First-principles data

formula, symmetry, method, result
intermetallic MgZr₄Ir₅, P4/mmm, r2SCAN, electric field gradient Vzz at Mg -0.01 ×10²¹ V/m²
Pd6GaAl2, P42/mnm, r2SCAN, ε2 at 0.5 eV excluding the intraband (Drude) term 95; ε2 at 0.75 eV excluding the intraband (Drude) term 57; ε2 at 1 eV excluding the intraband (Drude) term 28; ε2 at 1.25 eV excluding the intraband (Drude) term 17; ε2 at 1.5 eV excluding the intraband (Drude) term 13; ε2 at 2 eV excluding the intraband (Drude) term 11
intermetallic Co₅PdPt₂, I4/mmm, r2SCAN, magnitude of ms(Co) with SOC 2.11 μB; magnitude of ms(Pd) with SOC 0.34 μB; magnitude of ms(Pt) with SOC 0.38 μB; net spin moment with SOC 10.96 μB per formula unit
Sr4Cu2WMoO12, P4/m, r2SCAN, magnetic moment 0.0 μB/atom
Y2RhPd, P4/mmm, r2SCAN, atomic volume 21 Å³/atom
BiF3, Cmcm, r²SCAN + spin-orbit coupling, hole-band spin splitting 0.00 meV; VB spin-splitting coefficient α 0.00 eV Å; energy separation of the spin-split conduction bands 0.00 meV; spin-splitting coefficient αCB 0.00 eV Å
Ba₂V₅O₉ (barium vanadium oxide), P4/mmm, r²SCAN+U, electric field gradient Vzz at Ba -1.57 ×10²¹ V/m²; Ba quadrupolar asymmetry parameter ηQ 0.88; magnitude of the Ba quadrupole coupling constant 8.93 MHz; frequency of the uppermost Ba NQR line 5.01 MHz
BaMg2Ga6, Immm, r2SCAN, shear modulus 30.1 GPa; Young's modulus 74.7 GPa; Poisson's ratio 0.24; density 5.06 g/cc; bulk modulus under hydrostatic loading 44.4 GPa; universal anisotropy index A^U 0.80
Mg3Ga2S6, R3, r2SCAN, electric field gradient Vzz at Mg -1.35 ×10²¹ V/m²; Mg quadrupolar asymmetry parameter ηQ 0.31; magnitude of the Mg quadrupole coupling constant 6.47 MHz; frequency of the uppermost Mg NQR line 1.91 MHz
Cd(SH)Br, P6₃mc, r²SCAN+rVV10, electron density-of-states effective mass 0.27 m0; CB effective density of states at 300 K 3.6e+18 per cm³; gap to the next-higher conduction band 1.17 eV; hole mass 1.3 m0; effective hole mass for density of states calculations 7.9 m0; NV (300 K) 5.6e+20 per cm³
AuSbS, P2₁3, r2SCAN, ε2 at 0.5 eV excluding the intraband (Drude) term 26; ε2 at 0.75 eV excluding the intraband (Drude) term 25; ε2 at 1 eV excluding the intraband (Drude) term 36; ε2 at 1.25 eV excluding the intraband (Drude) term 25; ε2 at 1.5 eV excluding the intraband (Drude) term 24; ε2 at 2 eV excluding the intraband (Drude) term 11
intermetallic TiVAl, P6₃/mmc, r2SCAN, unscreened Drude ħω_p 1.05 eV; lowest plasmon frequency 17.25 eV; solar absorptance of an opaque sample 45 %; VLT (10 nm film) 16 %; spectral extent of optical hyperbolicity 0.00 eV; interband ε2 averaged over 800–2500 nm 26
KSb (potassium antimonide), P2₁/c, r²SCAN+rVV10 shifted to the HSE06 gap, calculated absorption onset relative to the band gap 0.12 eV; photon energy hν at the 10 per micron onset of direct absorption 1.95 eV; α_direct at λ = 589 nm 12 per μm; ideal solar cell efficiency for a 0.5 μm thick absorber with direct absorption only 30.3 %
intermetallic Nb₃Fe₅Co₃Al, P3m1, r2SCAN, orbital-resolved DOS at EF for Nb 4d (eV⁻¹ per Nb atom) 1.42; orbital-resolved DOS at EF for Fe 3d (eV⁻¹ per Fe atom) 0.52; orbital-resolved DOS at EF for Co 3d (eV⁻¹ per Co atom) 1.15; orbital-resolved DOS at EF for Al 3p (eV⁻¹ per Al atom) 0.26
HfMn4Ni15, P4/mmm, r2SCAN, DOS at the Fermi level 0.41 per eV per atom
CaRhIrO₆ (calcium rhodium iridium oxide), P3̄1c, r2SCAN, maximum spin moment within an atomic sphere 0.86 μB